r²SCAN+rVV10 with HSE06 band edges gives a molybdenum atom occupying a lead lattice site (Mo_Pb) in rock salt lead monoselenide (remark: a further charge may be stable; this method missed its lab check) a lowest stable net charge of 0.00 e. r²SCAN molecular dynamics gives the recoil ejection of GeH2 from the surface of H-terminated Si0.5Ge0.5(100)-(2×1) (one H per dimer atom) after addition of 2.4 HCl per nm² (whole GeH2 group kicked along the outward surface normal, 2 Ge–Si bonds to the surface, group's Ge atom 3.18 Å below the topmost atom, 1.22 nm² cell, 0 K) (remark: not checked against measurements) a threshold energy for recoil ejection of 6.25 eV and a threshold recoil energy divided by the unrelaxed removal energy of 1.35. r²SCAN ΔSCF on r²SCAN+rVV10 geometries gives a surface Ir atom (bonded to 9 Ir, and to Cl of the adsorbate; 0.1 Å above the adsorbate-free surface's top heavy atom; one of 2 alike) beside intact adsorbed NbCl5 on uncovered (111) face of iridium (at a coverage of 0.98/nm²) (remark: its lab check passed, but had no case like this) a BE(Ir 4f7/2) relative to the Fermi edge with single-line experimental calibration of 60.63 eV, an Ir 4f7/2 chemical shift referenced to the substrate's own Ir 4f7/2 line of -0.18 eV, an Ir 4f7/2 BE shift from the substrate line (initial-state part only) of -0.23 eV and a final-state relaxation term in BE(Ir 4f7/2) − BE(substrate Ir 4f7/2) of 0.05 eV. rev-vdW-DF2 predicts that CH3-precovered (7.2 nm⁻²), Al-terminated Al3Ta(110) with adsorbed Ta(CH3)3Cl2 (surface cell area 1.4 nm²) (remark: the layer has a lower arrangement that the search missed) has an adsorbate net charge from Bader charge analysis of -0.01 e, a ΔΦ_ads of -0.25 eV and a highest harmonic vibrational frequency of the adsorbate of 3035 1/cm. ωB97X-D3(BJ) predicts that the gas-phase adduct of SiF3OH with H2O preceding protonolysis to SiF2(OH)2 and HF (S = 0) has a ΔS with respect to the free reactants at 298 K and 1 bar of -109.2 J/(mol K) and a q_Hirshfeld (first reactant fragment) of -0.13 e. PBEsol predicts that an interstitial manganese atom (Mn_i) in cubic boron monoarsenide (minimum-energy geometry along the jump path) (remark: not checked against measurements) has a lowest principal value of the force dipole tensor at defect charge q = +1, Fermi level at the top of the valence band (positive when it dilates the crystal) of 9.4 eV, a P2 (principal elastic dipole components ordered P1 ≤ P2 ≤ P3, positive = expansive), q = +1, EF = E_VBM of 10.0 eV and a P1 in the +1 charge state for EF = Ev (elastic dipole principal values ordered P1 ≥ P2 ≥ P3, positive for dilatation of the crystal) of 10.0 eV. r2SCAN predicts that the Ti-O pair (Ti on Rh's site and interstitial O) in Rh (space group Fm-3m) (108-site supercell, 3.19 Å apart, sharing 2 host neighbours, O beside 4 Rh) has a d_min(O-Rh) of 1.91 angstrom. binary-encounter-Bethe (BEB) theory on G0W0 levels//ωB97X-D3(BJ) predicts that gaseous ZnCl2(NMe3) (name: dichloro(trimethylamine)zinc) (remark: this method missed its lab check) has a maximum total electron-impact ionization cross section of 20.0 Å². HSE06 on r²SCAN geometries gives Sc on the Si sublattice at the C-terminated core of the Frank partial dislocation of vacancy character in carborundum (space group P63mc, No. 186) (4H polytype, b = 1/4[0001], ξ along ⟨11-20⟩, faulted (0001) plane, lowest-energy core among those searched, 12.3 Å line length per defect) (remark: not checked against measurements) a lowest-formation-energy charge state in the dislocation core, EF at midgap of -1 e, an equilibrium charge state q in the bulk for EF = E_VBM + Eg/2 of -1 e, a charge transition level ε(+1/0) at the dislocation core, relative to the bulk VBM of 1.21 eV, a charge transition level ε(0/-1) at the dislocation core, relative to the bulk VBM of 1.43 eV and an ε(0/-1) − E_VBM in the bulk of 0.45 eV. HSE06 gives an O atom (bonded to 2 Zr at 2.08 to 2.41 Å and 2 Hf at 2.16 to 2.30 Å; 2.3 Å from the defect's centre; 5.2 Å into the orthorhombic Hf0.5Zr0.5O2 from the interface) at an O vacancy (charge +2; 4.5 Å into the orthorhombic Hf0.5Zr0.5O2 from the interface) in a stack of orthorhombic Hf0.5Zr0.5O2(100)/amorphous SiO2 stack (remark: one small model of the interface; the alloy is an ordered stand-in; includes a wider rearrangement of the stack) an O IAO charge (ground state) of -0.82 e. RPBE ΔSCF on r²SCAN+rVV10 geometries gives an O atom (bonded to Ru, and to Ti of the surface; one of 2 alike) of intact adsorbed RuO4 on TiN(111) with NH adsorbed at 100% of the lattice positions that the next N atoms would occupy (at a coverage of 1.08/nm²) (remark: not checked against measurements; an idealized termination; a bond of the surface opens) an O 1s binding energy shift relative to O bonded to Ru in gas-phase RuO4 (work function of the adsorbate-free surface added) of -7.13 eV. HSE06 predicts that a lithium–germanium defect pair (Li_Ga–Ge_Ga) in wurtzite gallium mononitride (space group P63mc, No. 186) (charge 0, spin 1/2, about Cs symmetry, nucleus: N with 4 Ga at 1.94 to 1.96 Å, 2.99 Å from the atom with the most spin, mean of 2 alike) has a p contribution to the site's PAW-sphere spin magnetisation of 0.033 electrons. r2SCAN gives B at the Σ11 (113)[1-10] symmetric tilt grain boundary in bcc W (interstitial, 3.0 solute atoms per nm²) a closest B-W approach of 2.24 angstrom, a QTAIM (Bader) atomic charge of the B solute of -1.28 e and a segregation-induced normal expansion of the grain boundary, relative to the undecorated boundary of 0.04 angstrom. r²SCAN+rVV10 gives the reaction O-InEt2* + NH3 → O-InEt(NH2)* + C2H6 (co-reactant's ligand exchange; following O-H* + InEt3 → O-InEt2* + C2H6; the grafted In is bonded to one O and one OH of the surface) on (101)-oriented alpha-cristobalite SiO2 with a silanol number of 4.9 OH/nm2 (all single silanols) (1.63 nm² supercell) (remark: includes a rearrangement of the surface) a vibrational zero-point contribution to the adsorption energy ΔE_ads in the pre-reaction complex of 0.11 eV. HSE06 predicts that a strontium–fluorine defect pair (Sr_Zr–F_O) in monoclinic zirconium oxide (ground-state configuration in each charge state) (remark: not checked against measurements) has a ΔE^f (q = -1, EF = Ev, hydrostatic, ΔV/V0 = -1.5%) of 239 meV, a ΔE^f (q = -1, EF = Ev, hydrostatic, ΔV/V0 = +1.5%) of -241 meV, an E_form(ε_biax = +2%) − E_form(ε_biax = 0), (001) plane, q = -1, EF = EV of -456 meV, a formation energy relative to the unstrained crystal at -1% strain under [100] uniaxial stress, charge -1, Fermi energy at the valence band edge of 109 meV and a formation energy relative to the unstrained crystal at +1% strain under [100] uniaxial stress, charge -1, Fermi energy at the valence band edge of -117 meV. LAK on r²SCAN geometries predicts that an O atom (bonded to 2 Ga and 2 Zn at 1.85 to 2.32 Å) in amorphous Ga-Zn oxide (Ga:Zn = 1:1) (defect-free, quenched sample 8) (remark: such values missed their lab check; a learned potential made the glass) has a C_Q (e²qQ/h) of ¹⁷O of 4.48 MHz.